According to r²SCAN, Sn$_{4}$Co$_{4}$Pa$_{3}$Th [P$\bar{4}$3m, no. 215] has a net magnetic moment of 0.00 μB/atom.
Measurements on PbTe (Fm-3m) find a thermal conductivity of 2.3 W/(m K) (300 K, lattice part). According to Boltzmann equation in r²SCAN+rVV10, rock-salt lead monotelluride [Fm$\bar{3}$m, no. 225] (temperature: 300) has a mean lattice thermal conductivity in r2SCAN with dispersion forces at 300 K of 1.77 W/(m K), a lattice thermal conductivity in its worst direction at 300 K by the Boltzmann equation in r2SCAN of 1.77 W/(m K), a ratio of the best direction's lattice thermal conductivity to the worst's at 300 K by the Boltzmann equation in r2SCAN of 1.00, a mean width of the phonons, as a share of their frequency, at 300 K by the Boltzmann equation in r2SCAN of 5.3 % and a share of the lattice thermal conductivity that is tunnelling between modes at 300 K by the Boltzmann equation in r2SCAN of 6 %.
According to r²SCAN, Ti$_{4}$CuN$_{3}$ [P6$_{3}$/mmc, no. 194] has a density of 5.63 g/cm³, an energy above competing phases of 78 meV/atom, a cohesive energy of 6.10 eV/atom and a states at Fermi level of 0.39 per eV per atom.
At the HSE level, SiOI2 [C2] shows a calculated band gap of 4.49 eV.
According to GGA-PBEsol, zirconium sulfocarbide MAX phase [P6$_{3}$/mmc, no. 194] has a resistivity at 300 K of a square wire 8 nm wide of 35.9 μΩ cm.
At the an independent-particle absorption spectrum (r²SCAN, shifted to HSE06's gap) level, NbNaBr$_{2}$Cl$_{6}$ [P$\bar{1}$, no. 2] (gap: HSE06, wavelength: 633, thickness: 500) shows a calculated height of the onset of absorption above the band gap of 0.13 eV, a spread of the onset of absorption between polarisations of 0.21 eV, an absorption coefficient at 633 nm of 0.00 per μm, a limiting solar efficiency of a film 500 nm thick of 10.7 %, a refractive index at 633 nm of 2.20 and a birefringence at 633 nm of 0.534.
When MoSe2 (2H, P63/mmc) is measured, the electronic permittivity is 17.1 (in the basal plane, infrared reflectivity). According to r²SCAN, molybdenum(IV) selenide (MoSe$_{2}$) [P31m, no. 157] has an electronic permittivity of 23.46.
According to r²SCAN, Sb$_{12}$B$_{2}$O$_{21}$ [P1, no. 1] has a formation energy of -1.54 eV/atom.
At the r²SCAN+rVV10 level, In$_{2}$AgTe$_{3}$I [Cm, no. 8] shows a net magnetic moment of 0.00 μB/atom.
At the r²SCAN+rVV10, for the best-conducting or the mean polarisation level, NiLi$_{2}$N [P6/mmm, no. 191] shows an energy of the lowest plasmon for the best-conducting or the mean polarisation of 4.09 eV.
At the r²SCAN, averaged at 300 K level, monoclinic Cu$_{2}$SiS$_{3}$ shows a mean hole mass of 1.23 mₑ.
According to r²SCAN+rVV10, Au$_{3}$AcBa$_{2}$Si$_{3}$ [Amm2, no. 38] has a highest plasma frequency of any direction of 3.97 eV and a difference between the highest and the lowest plasma frequency of 1.61 eV.
At the r²SCAN level, ScLaS$_{3}$ [Pnma, no. 62] shows a density of 4.07 g/cm³, an energy above competing phases of -25 meV/atom and a cohesive energy of 5.76 eV/atom.
According to r²SCAN, Au2InAl2 [I4/mmm] has a volume of 19.5 Å³/atom.
At the r²SCAN, for the best-conducting or the mean polarisation level, Ga$_{5}$Pd [I4/mcm, no. 140] shows an energy of the lowest plasmon for the best-conducting or the mean polarisation of 14.91 eV.
At the r²SCAN level, CsSb$_{2}$ClF$_{6}$ [Imm2, no. 44] shows an electronic permittivity of 2.95.